First-principles data

We ran transition-state theory with Eckart tunneling on ωB97M-V//ωB97X-D3(BJ) on the gas-phase protolysis Pt(CH3)2(CO)2 + HCl → Pt(CH3)Cl(CO)2 + CH4 (remark: this method missed its lab check on rates) and found that its log10 of the rate constant in cm³ molecule⁻¹ s⁻¹ (100 °C, high-pressure limit) is -25.6, its log10 of the rate constant in cm³ molecule⁻¹ s⁻¹ (200 °C, high-pressure limit) is -23.0, its log10 of the rate constant in cm³ molecule⁻¹ s⁻¹ (300 °C, high-pressure limit) is -21.3 and its log10 of the rate constant in cm³ molecule⁻¹ s⁻¹ (400 °C, high-pressure limit) is -20.0.
We ran transition-state theory with Eckart tunneling on CCSD(T)//ωB97X-D3(BJ) on the abstraction SiCl(CH3)3(g) + H(g) → Si(CH3)3(g) + HCl(g) (remark: this method's rates of abstraction were about tenfold off measurements) and found that its log10 of the rate constant in cm³ molecule⁻¹ s⁻¹ (100 °C, high-pressure limit) is -23.1, its log10 of the rate constant in cm³ molecule⁻¹ s⁻¹ (200 °C, high-pressure limit) is -20.5, its log10 of the rate constant in cm³ molecule⁻¹ s⁻¹ (300 °C, high-pressure limit) is -18.7 and its log10 of the rate constant in cm³ molecule⁻¹ s⁻¹ (400 °C, high-pressure limit) is -17.5.
When the metathesis reaction GeH4 + Al(CH3)3 → GeH3CH3 + AlH(CH3)2 in the gas phase is calculated with transition-state theory with Eckart tunneling on ωB97M-V//ωB97X-D3(BJ) (remark: not checked against measurements), the log10 of the rate constant in cm³ molecule⁻¹ s⁻¹ (100 °C, high-pressure limit) is -30.3, the log10 of the rate constant in cm³ molecule⁻¹ s⁻¹ (200 °C, high-pressure limit) is -26.7, the log10 of the rate constant in cm³ molecule⁻¹ s⁻¹ (300 °C, high-pressure limit) is -24.3 and the log10 of the rate constant in cm³ molecule⁻¹ s⁻¹ (400 °C, high-pressure limit) is -22.6.
When the abstraction GaF3(g) + H(g) → GaF2(g) + HF(g) is calculated with transition-state theory with Eckart tunneling on PW6B95-D3(BJ)//ωB97X-D3(BJ), the log10 of the rate constant in cm³ molecule⁻¹ s⁻¹ (100 °C, high-pressure limit) is -13.3, the log10 of the rate constant in cm³ molecule⁻¹ s⁻¹ (200 °C, high-pressure limit) is -12.7, the log10 of the rate constant in cm³ molecule⁻¹ s⁻¹ (300 °C, high-pressure limit) is -12.2 and the log10 of the rate constant in cm³ molecule⁻¹ s⁻¹ (400 °C, high-pressure limit) is -11.9.
When the gas-phase protolysis Ru(EtCp)2 + HCOOH → Ru(EtCp)(HCOO) + EtCpH (EtCpH: 1-ethylcyclopentadiene) is calculated with transition-state theory with Eckart tunneling on PW6B95-D3(BJ)//ωB97X-D3(BJ) (remark: the same calculation in ωB97M-V missed its lab check on rates), the log10 of the rate constant in cm³ molecule⁻¹ s⁻¹ (100 °C, high-pressure limit) is -38.1, the log10 of the rate constant in cm³ molecule⁻¹ s⁻¹ (200 °C, high-pressure limit) is -33.1, the log10 of the rate constant in cm³ molecule⁻¹ s⁻¹ (300 °C, high-pressure limit) is -29.9 and the log10 of the rate constant in cm³ molecule⁻¹ s⁻¹ (400 °C, high-pressure limit) is -27.6.
We ran transition-state theory with Eckart tunneling on PW6B95-D3(BJ)//ωB97X-D3(BJ) (ωB97X-V for some structures) on the gas-phase reaction MoOF4 + cyclo[OSiH2OSiH2OSiH2OSiH2] → MoO(OSiH2OSiH2OSiH2OSiH2F)F3 (second reactant: a molecular model of a siloxane ring of four Si; surface modeled: silica) (remark: not checked against measurements) and found that its log10 of the rate constant in cm³ molecule⁻¹ s⁻¹ (100 °C, high-pressure limit) is -17.8, its log10 of the rate constant in cm³ molecule⁻¹ s⁻¹ (200 °C, high-pressure limit) is -17.2, its log10 of the rate constant in cm³ molecule⁻¹ s⁻¹ (300 °C, high-pressure limit) is -16.8 and its log10 of the rate constant in cm³ molecule⁻¹ s⁻¹ (400 °C, high-pressure limit) is -16.5.
We ran transition-state theory with Eckart tunneling on PBE0-D3(BJ)//ωB97X-D3(BJ) (ωB97X-V for some structures) on the metathesis reaction MoI4 + Si2H6 → MoHI3 + SiH3SiH2I in the gas phase (remark: not checked against measurements) and found that its log10 of the rate constant in cm³ molecule⁻¹ s⁻¹ (100 °C, high-pressure limit) is -22.6, its log10 of the rate constant in cm³ molecule⁻¹ s⁻¹ (200 °C, high-pressure limit) is -20.8, its log10 of the rate constant in cm³ molecule⁻¹ s⁻¹ (300 °C, high-pressure limit) is -19.6 and its log10 of the rate constant in cm³ molecule⁻¹ s⁻¹ (400 °C, high-pressure limit) is -18.8.
We ran transition-state theory with Eckart tunneling on PBE0-D3(BJ)//ωB97X-D3(BJ) on the gas-phase protolysis Co(acac)2 + HCOOH → Co(HCOO)(acac) + Hacac (Hacac: acetylacetone (enol), acac: acetylacetonate) (remark: the same calculation in ωB97M-V missed its lab check on rates; overstated, as the saddle lies below the reactants) and found that its log10 of the rate constant in cm³ molecule⁻¹ s⁻¹ (100 °C, high-pressure limit) is -13.9, its log10 of the rate constant in cm³ molecule⁻¹ s⁻¹ (200 °C, high-pressure limit) is -13.9, its log10 of the rate constant in cm³ molecule⁻¹ s⁻¹ (300 °C, high-pressure limit) is -14.0 and its log10 of the rate constant in cm³ molecule⁻¹ s⁻¹ (400 °C, high-pressure limit) is -14.0.
We ran transition-state theory with Eckart tunneling on r²SCAN-D4//ωB97X-D3(BJ) on the gas-phase reaction Zr(N(CH3)2)4 + cyclo[NHSiH2NHSiH2] → Zr(NHSiH2NHSiH2N(CH3)2)(N(CH3)2)3 (second reactant: a molecular model of a silazane ring of two Si; surface modeled: silicon nitride) (remark: not checked against measurements; a structure keeps a stray imaginary mode; overstated, as the saddle lies below the reactants) and found that its log10 of the rate constant in cm³ molecule⁻¹ s⁻¹ (100 °C, high-pressure limit) is -9.6, its log10 of the rate constant in cm³ molecule⁻¹ s⁻¹ (200 °C, high-pressure limit) is -10.4, its log10 of the rate constant in cm³ molecule⁻¹ s⁻¹ (300 °C, high-pressure limit) is -11.4 and its log10 of the rate constant in cm³ molecule⁻¹ s⁻¹ (400 °C, high-pressure limit) is -12.1.
We ran transition-state theory with Eckart tunneling on PW6B95-D3(BJ)//ωB97X-D3(BJ) on the gas-phase silylation Ir(CH2CHCHCH2)Cp + SiH4 → Ir(CH2CHCHCH2)(SiH3) + CpH (remark: not checked against measurements; in ωB97M-V at 300 °C it's limited by the products' separation, so only an upper bound) and found that its log10 of the rate constant in cm³ molecule⁻¹ s⁻¹ (100 °C, high-pressure limit) is -35.1, its log10 of the rate constant in cm³ molecule⁻¹ s⁻¹ (200 °C, high-pressure limit) is -29.0, its log10 of the rate constant in cm³ molecule⁻¹ s⁻¹ (300 °C, high-pressure limit) is -25.0 and its log10 of the rate constant in cm³ molecule⁻¹ s⁻¹ (400 °C, high-pressure limit) is -22.4.
We ran transition-state theory with Eckart tunneling on ωB97M-V//ωB97X-D3(BJ) on the protonolysis reaction MoCl5(g) + H2O2(g) → Mo(OOH)Cl4(g) + HCl(g) (remark: this method missed its lab check on rates) and found that its log10 of the rate constant in cm³ molecule⁻¹ s⁻¹ (100 °C, high-pressure limit) is -17.7, its log10 of the rate constant in cm³ molecule⁻¹ s⁻¹ (200 °C, high-pressure limit) is -17.0, its log10 of the rate constant in cm³ molecule⁻¹ s⁻¹ (300 °C, high-pressure limit) is -16.6 and its log10 of the rate constant in cm³ molecule⁻¹ s⁻¹ (400 °C, high-pressure limit) is -16.2.
When the gas-phase reaction Hf(CH3)2Cp2 + cyclo[NHSiH2NHSiH2] → Hf(cyclo[NSiH2NHSiH2])(CH3)Cp2 + CH4 (second reactant: a molecular model of a silazane ring of two Si; surface modeled: silicon nitride) is calculated with transition-state theory with Eckart tunneling on ωB97M-V//ωB97X-D3(BJ) (remark: not checked against measurements; a structure keeps a stray imaginary mode), the log10 of the rate constant in cm³ molecule⁻¹ s⁻¹ (100 °C, high-pressure limit) is -23.3, the log10 of the rate constant in cm³ molecule⁻¹ s⁻¹ (200 °C, high-pressure limit) is -22.0, the log10 of the rate constant in cm³ molecule⁻¹ s⁻¹ (300 °C, high-pressure limit) is -21.1 and the log10 of the rate constant in cm³ molecule⁻¹ s⁻¹ (400 °C, high-pressure limit) is -20.4.
When the formation of OsO3 and CO2 from OsO4 and CO by gas-phase O-atom transfer is calculated with transition-state theory with Eckart tunneling on PBE0-D3(BJ)//ωB97X-D3(BJ) (remark: the same calculation in ωB97M-V missed its lab check on rates; spin-contaminated), the log10 of the rate constant in cm³ molecule⁻¹ s⁻¹ (100 °C, high-pressure limit) is -31.9, the log10 of the rate constant in cm³ molecule⁻¹ s⁻¹ (200 °C, high-pressure limit) is -27.8, the log10 of the rate constant in cm³ molecule⁻¹ s⁻¹ (300 °C, high-pressure limit) is -25.0 and the log10 of the rate constant in cm³ molecule⁻¹ s⁻¹ (400 °C, high-pressure limit) is -23.1.
We ran transition-state theory with Eckart tunneling on r²SCAN-D4//ωB97X-D3(BJ) on the abstraction reaction Cu(dmap)2(g) + H(g) → Cu(CH3N(CH3)CHCH(CH3)O)(dmap)(g) + H2(g) (dmap: 1-dimethylamino-2-propoxide) (remark: not checked against measurements) and found that its log10 of the rate constant in cm³ molecule⁻¹ s⁻¹ (100 °C, high-pressure limit) is -8.7, its log10 of the rate constant in cm³ molecule⁻¹ s⁻¹ (200 °C, high-pressure limit) is -8.7, its log10 of the rate constant in cm³ molecule⁻¹ s⁻¹ (300 °C, high-pressure limit) is -8.8 and its log10 of the rate constant in cm³ molecule⁻¹ s⁻¹ (400 °C, high-pressure limit) is -8.9.
When the bimolecular oxidative-addition reaction between MoI4(g) and HCl(g) producing MoHClI4(g) is calculated with transition-state theory with Eckart tunneling on PW6B95-D3(BJ)//ωB97X-D3(BJ) (remark: the same calculation in ωB97M-V missed its lab check on rates; needs a change of spin, so may be far slower; may be far slower at low pressure; a path in another spin may be far faster), the log10 of the rate constant in cm³ molecule⁻¹ s⁻¹ (100 °C, singlet path, high-pressure limit) is -30.3, the log10 of the rate constant in cm³ molecule⁻¹ s⁻¹ (200 °C, singlet path, high-pressure limit) is -26.6, the log10 of the rate constant in cm³ molecule⁻¹ s⁻¹ (300 °C, singlet path, high-pressure limit) is -24.2 and the log10 of the rate constant in cm³ molecule⁻¹ s⁻¹ (400 °C, singlet path, high-pressure limit) is -22.4.
We ran transition-state theory with Eckart tunneling on PBE0-D3(BJ)//ωB97X-D3(BJ) on the reaction in which gaseous TiI4 and Al(N(CH3)2)3 swap ligands to produce gaseous Ti(N(CH3)2)I3 and Al(N(CH3)2)2I (remark: not checked against measurements; part of the path wasn't followed, so the barrier may be higher; overstated, as the saddle lies below the reactants) and found that its log10 of the rate constant in cm³ molecule⁻¹ s⁻¹ (100 °C, high-pressure limit) is -12.8, its log10 of the rate constant in cm³ molecule⁻¹ s⁻¹ (200 °C, high-pressure limit) is -13.4, its log10 of the rate constant in cm³ molecule⁻¹ s⁻¹ (300 °C, high-pressure limit) is -13.7 and its log10 of the rate constant in cm³ molecule⁻¹ s⁻¹ (400 °C, high-pressure limit) is -14.0.
When the reaction of SiH2Cl2 with SiHCl3 to form SiH2ClSiCl3 and HCl in the gas phase is calculated with transition-state theory with Eckart tunneling on ωB97M-V//ωB97X-D3(BJ) (remark: not checked against measurements), the log10 of the rate constant in cm³ molecule⁻¹ s⁻¹ (100 °C, high-pressure limit) is -51.3, the log10 of the rate constant in cm³ molecule⁻¹ s⁻¹ (200 °C, high-pressure limit) is -43.6, the log10 of the rate constant in cm³ molecule⁻¹ s⁻¹ (300 °C, high-pressure limit) is -38.4 and the log10 of the rate constant in cm³ molecule⁻¹ s⁻¹ (400 °C, high-pressure limit) is -34.8.
We ran transition-state theory with Eckart tunneling on ωB97M-V//ωB97X-D3(BJ) on the protonolysis reaction Ni(CH2CHCH2)2(g) + HCOOH(g) → Ni(CH2CHCH2)(HCOO)(g) + CH3CHCH2(g) (remark: this method missed its lab check on rates) and found that its log10 of the rate constant in cm³ molecule⁻¹ s⁻¹ (100 °C, high-pressure limit) is -19.8, its log10 of the rate constant in cm³ molecule⁻¹ s⁻¹ (200 °C, high-pressure limit) is -18.8, its log10 of the rate constant in cm³ molecule⁻¹ s⁻¹ (300 °C, high-pressure limit) is -18.0 and its log10 of the rate constant in cm³ molecule⁻¹ s⁻¹ (400 °C, high-pressure limit) is -17.5.
When the bimolecular oxidative-addition reaction between PtCl2(CO)2(g) and SiH4(g) producing PtH(SiH3)Cl2(CO)2(g) is calculated with transition-state theory with Eckart tunneling on PW6B95-D3(BJ)//ωB97X-D3(BJ) (remark: the same calculation in ωB97M-V missed its lab check on rates; may be far slower at low pressure), the log10 of the rate constant in cm³ molecule⁻¹ s⁻¹ (100 °C, high-pressure limit) is -25.5, the log10 of the rate constant in cm³ molecule⁻¹ s⁻¹ (200 °C, high-pressure limit) is -22.7, the log10 of the rate constant in cm³ molecule⁻¹ s⁻¹ (300 °C, high-pressure limit) is -20.9 and the log10 of the rate constant in cm³ molecule⁻¹ s⁻¹ (400 °C, high-pressure limit) is -19.6.
We ran transition-state theory with Eckart tunneling on ωB97M-V//ωB97X-D3(BJ) on the reaction of ScCl3 with Si2H6 to form Sc(SiH3)Cl2 and SiH3Cl in the gas phase (remark: not checked against measurements) and found that its log10 of the rate constant in cm³ molecule⁻¹ s⁻¹ (100 °C, high-pressure limit) is -28.0, its log10 of the rate constant in cm³ molecule⁻¹ s⁻¹ (200 °C, high-pressure limit) is -25.1, its log10 of the rate constant in cm³ molecule⁻¹ s⁻¹ (300 °C, high-pressure limit) is -23.2 and its log10 of the rate constant in cm³ molecule⁻¹ s⁻¹ (400 °C, high-pressure limit) is -21.8.
When the gas-phase reaction MoOF4 + Si(NH2)4 → MoO(NHSi(NH2)3)F3 + HF (second reactant: a molecular model of an amino group; surface modeled: silicon nitride) is calculated with transition-state theory with Eckart tunneling on PW6B95-D3(BJ)//ωB97X-D3(BJ) (remark: not checked against measurements; part of the path wasn't followed, so the barrier may be higher), the log10 of the rate constant in cm³ molecule⁻¹ s⁻¹ (100 °C, high-pressure limit) is -17.0, the log10 of the rate constant in cm³ molecule⁻¹ s⁻¹ (200 °C, high-pressure limit) is -16.4, the log10 of the rate constant in cm³ molecule⁻¹ s⁻¹ (300 °C, high-pressure limit) is -16.0 and the log10 of the rate constant in cm³ molecule⁻¹ s⁻¹ (400 °C, high-pressure limit) is -15.7.
When the gas-phase abstraction Si(CH3)4 + OH → Si(CH2)(CH3)3 + H2O is calculated with transition-state theory with Eckart tunneling on PBE0-D3(BJ)//ωB97X-D3(BJ), the log10 of the rate constant in cm³ molecule⁻¹ s⁻¹ (100 °C, high-pressure limit) is -10.2, the log10 of the rate constant in cm³ molecule⁻¹ s⁻¹ (200 °C, high-pressure limit) is -10.5, the log10 of the rate constant in cm³ molecule⁻¹ s⁻¹ (300 °C, high-pressure limit) is -10.7 and the log10 of the rate constant in cm³ molecule⁻¹ s⁻¹ (400 °C, high-pressure limit) is -10.8.
We ran transition-state theory with Eckart tunneling on r²SCAN-D4//ωB97X-D3(BJ) on the gas-phase reaction MoCl5 + Si(OH)2(OSiH3)2 → Mo(OSi(OH)(OSiH3)2)Cl4 + HCl (second reactant: a molecular model of a geminal silanol; surface modeled: silica) (remark: not checked against measurements) and found that its log10 of the rate constant in cm³ molecule⁻¹ s⁻¹ (100 °C, high-pressure limit) is -15.6, its log10 of the rate constant in cm³ molecule⁻¹ s⁻¹ (200 °C, high-pressure limit) is -15.9, its log10 of the rate constant in cm³ molecule⁻¹ s⁻¹ (300 °C, high-pressure limit) is -16.0 and its log10 of the rate constant in cm³ molecule⁻¹ s⁻¹ (400 °C, high-pressure limit) is -16.1.
We ran transition-state theory with Eckart tunneling on ωB97M-V//ωB97X-D3(BJ) on the gas-phase reaction Hf(CH3)2Cp2 + Si(OH)(OSiH3)3 → Hf(OSi(OSiH3)3)(CH3)2Cp + CpH (second reactant: a molecular model of a lone silanol; surface modeled: silica) (remark: not checked against measurements; part of the path wasn't followed, so the barrier may be higher) and found that its log10 of the rate constant in cm³ molecule⁻¹ s⁻¹ (100 °C, high-pressure limit) is -25.2, its log10 of the rate constant in cm³ molecule⁻¹ s⁻¹ (200 °C, high-pressure limit) is -23.7, its log10 of the rate constant in cm³ molecule⁻¹ s⁻¹ (300 °C, high-pressure limit) is -22.7 and its log10 of the rate constant in cm³ molecule⁻¹ s⁻¹ (400 °C, high-pressure limit) is -21.9.
We ran transition-state theory with Eckart tunneling on r²SCAN-D4//ωB97X-D3(BJ) on the gas-phase protolysis Mo(CH2CHCH2)Cp(CO)2 + HCOOH → Mo(CH2CHCH2)(HCOO)(CO)2 + CpH (remark: the same calculation in ωB97M-V missed its lab check on rates; part of the path wasn't followed, so the barrier may be higher) and found that its log10 of the rate constant in cm³ molecule⁻¹ s⁻¹ (100 °C, high-pressure limit) is -31.9, its log10 of the rate constant in cm³ molecule⁻¹ s⁻¹ (200 °C, high-pressure limit) is -28.4, its log10 of the rate constant in cm³ molecule⁻¹ s⁻¹ (300 °C, high-pressure limit) is -26.0 and its log10 of the rate constant in cm³ molecule⁻¹ s⁻¹ (400 °C, high-pressure limit) is -24.3.
We ran transition-state theory with Eckart tunneling on PW6B95-D3(BJ)//ωB97X-D3(BJ) on the gas-phase reaction WCl5 + Si(OH)2(OSiH3)2 → W(OSi(OH)(OSiH3)2)Cl4 + HCl (second reactant: a molecular model of a geminal silanol; surface modeled: silica) (remark: not checked against measurements; overstated, as the saddle lies below the reactants; strong spin-orbit coupling is left out) and found that its log10 of the rate constant in cm³ molecule⁻¹ s⁻¹ (100 °C, high-pressure limit) is -14.5, its log10 of the rate constant in cm³ molecule⁻¹ s⁻¹ (200 °C, high-pressure limit) is -14.9, its log10 of the rate constant in cm³ molecule⁻¹ s⁻¹ (300 °C, high-pressure limit) is -15.1 and its log10 of the rate constant in cm³ molecule⁻¹ s⁻¹ (400 °C, high-pressure limit) is -15.3.
When the gas-phase ligand exchange Ru(acac)2(CO)2 + Si2H6 → RuH(acac)(CO)2 + CH3C(O)CHC(CH3)OSiH2SiH3 (acac: acetylacetonate) is calculated with transition-state theory with Eckart tunneling on ωB97M-V//ωB97X-D3(BJ) (remark: not checked against measurements; part of the path wasn't followed, so the barrier may be higher), the log10 of the rate constant in cm³ molecule⁻¹ s⁻¹ (100 °C, high-pressure limit) is -29.3, the log10 of the rate constant in cm³ molecule⁻¹ s⁻¹ (200 °C, high-pressure limit) is -26.2, the log10 of the rate constant in cm³ molecule⁻¹ s⁻¹ (300 °C, high-pressure limit) is -24.2 and the log10 of the rate constant in cm³ molecule⁻¹ s⁻¹ (400 °C, high-pressure limit) is -22.7.
When the gas-phase protolysis TaCl5 + CH3OH → Ta(CH3O)Cl4 + HCl is calculated with transition-state theory with Eckart tunneling on CCSD(T)//ωB97X-D3(BJ) (remark: the same calculation in ωB97M-V missed its lab check on rates; overstated, as the saddle lies below the reactants; its basis overbinds saddles with such heavy atoms, so the barrier is probably too low), the log10 of the rate constant in cm³ molecule⁻¹ s⁻¹ (100 °C, high-pressure limit) is -12.3, the log10 of the rate constant in cm³ molecule⁻¹ s⁻¹ (200 °C, high-pressure limit) is -12.6, the log10 of the rate constant in cm³ molecule⁻¹ s⁻¹ (300 °C, high-pressure limit) is -12.8 and the log10 of the rate constant in cm³ molecule⁻¹ s⁻¹ (400 °C, high-pressure limit) is -12.9.
When the gas-phase reaction Si(CH3)2(N(CH3)2)2 + Si(OH)2(OSiH3)2 → Si(CH3)2(N(CH3)2)(OSi(OH)(OSiH3)2) + HN(CH3)2 (second reactant: a molecular model of a geminal silanol; surface modeled: silica) is calculated with transition-state theory with Eckart tunneling on PBE0-D3(BJ)//ωB97X-D3(BJ) (remark: not checked against measurements; part of the path wasn't followed, so the barrier may be higher), the log10 of the rate constant in cm³ molecule⁻¹ s⁻¹ (100 °C, high-pressure limit) is -21.9, the log10 of the rate constant in cm³ molecule⁻¹ s⁻¹ (200 °C, high-pressure limit) is -21.1, the log10 of the rate constant in cm³ molecule⁻¹ s⁻¹ (300 °C, high-pressure limit) is -20.5 and the log10 of the rate constant in cm³ molecule⁻¹ s⁻¹ (400 °C, high-pressure limit) is -20.1.
When the gas-phase ligand exchange MoO2(acac)2 + Si2H6 → MoH(O)2(acac) + CH3C(O)CHC(CH3)OSiH2SiH3 (acac: acetylacetonate) is calculated with transition-state theory with Eckart tunneling on ωB97M-V//ωB97X-D3(BJ) (remark: not checked against measurements; part of the path wasn't followed, so the barrier may be higher), the log10 of the rate constant in cm³ molecule⁻¹ s⁻¹ (100 °C, high-pressure limit) is -33.7, the log10 of the rate constant in cm³ molecule⁻¹ s⁻¹ (200 °C, high-pressure limit) is -29.8, the log10 of the rate constant in cm³ molecule⁻¹ s⁻¹ (300 °C, high-pressure limit) is -27.2 and the log10 of the rate constant in cm³ molecule⁻¹ s⁻¹ (400 °C, high-pressure limit) is -25.4.
We ran transition-state theory with Eckart tunneling on PBE0-D3(BJ)//ωB97X-D3(BJ) on the reaction of PtCl2(CO)2 with SiH2Cl2 to form Pt(SiHCl2)Cl(CO)2 and HCl in the gas phase (remark: not checked against measurements; a lower saddle may exist) and found that its log10 of the rate constant in cm³ molecule⁻¹ s⁻¹ (100 °C, high-pressure limit) is -30.5, its log10 of the rate constant in cm³ molecule⁻¹ s⁻¹ (200 °C, high-pressure limit) is -27.2, its log10 of the rate constant in cm³ molecule⁻¹ s⁻¹ (300 °C, high-pressure limit) is -25.1 and its log10 of the rate constant in cm³ molecule⁻¹ s⁻¹ (400 °C, high-pressure limit) is -23.6.
We ran transition-state theory with Eckart tunneling on PBE0-D3(BJ)//ωB97X-D3(BJ) on the protonolysis reaction TaF5 + (CH3)2NNH2 → Ta(CH3N(CH3)NH)F4 + HF in the gas phase (remark: the same calculation in ωB97M-V missed its lab check on rates; the pair may be trapped as a complex) and found that its log10 of the rate constant in cm³ molecule⁻¹ s⁻¹ (100 °C, high-pressure limit) is -15.4, its log10 of the rate constant in cm³ molecule⁻¹ s⁻¹ (200 °C, high-pressure limit) is -15.4, its log10 of the rate constant in cm³ molecule⁻¹ s⁻¹ (300 °C, high-pressure limit) is -15.3 and its log10 of the rate constant in cm³ molecule⁻¹ s⁻¹ (400 °C, high-pressure limit) is -15.3.